First-principles data

We ran HSE06 hybrid DFT on the In6Ag7(10-11) surface [#166] (4.8 Å slab) and found that its work function is 4.11 eV.

We ran HISS+SOC on the W3Nb4(0001) surface [#166] (6.5 Å slab) and found that its work function is 4.08 eV.

We ran r2SCAN meta-GGA on the Bi2Ca3NaH(100) surface [#71] (11.5 Å slab) and found that its work function is 3.37 eV.

We ran HISS on a slab model of the (10-10) surface of CuCoRu (about 9 Å thick, with nickel in place of the outermost copper) (remark: doubtful) and found that its work function is 4.29 eV.

We ran OFR2 on the BiGa3(10-10) surface [#194] (17.1 Å slab) and found that its work function is 4.03 eV.

We ran MS0 on the Hf3CSb(100) surface [#63] (3.5 Å slab) and found that its work function is 3.43 eV.

We ran DFT (PBEsol) on the (010) surface of IrIn3 [Pnma] (4.2 Å film) and found that its work function is 3.99 eV.

When the Sc5SeS5(100) surface [#12] (5.5 Å slab) is calculated with r2SCAN+SOC, the work function is 3.42 eV.

When the OsHfAs(10-10) surface [#189] (5.6 Å slab) is calculated with HSE06 hybrid DFT, the work function is 4.09 eV.

We ran HSE06 hybrid DFT on the CuPdHf(110) surface [#107] (14.3 Å slab) and found that its work function is 4.39 eV.

When the WTi6O12(11-20) surface [#148] (9.0 Å slab) is calculated with DFT (PBEsol), the work function is 3.67 eV.

We ran DFT-LDA on the (110) surface of CaPb [P4/mmm] (12.6 Å film) and found that its work function is 3.50 eV.

We ran r2SCAN meta-GGA on the epsilon-dititanium nitride(110) surface (6.9 Å slab) and found that its work function is 3.59 eV.

We ran DFT (PBEsol) on the (100) surface of ZrPd6Au2 [C2/m] (4.2 Å film) and found that its work function is 5.18 eV.

When the In4Au5Co(010) surface [#8] (8.8 Å slab) is calculated with r2SCAN meta-GGA (remark: doubtful), the work function is 4.37 eV.

We ran PBEsol+SOC on the (001) surface of CdO [Fm-3m] (7.1 Å film) (remark: doubtful) and found that its work function is 5.00 eV.